Calculated properties

Formula & Space group & Method & Electronic density of states near the Fermi level (within about 0.4 eV) [states/eV per atom] \\
\hline
Y$_{4}$ScP$_{5}$ & #87 & r²SCAN & 0.082 \\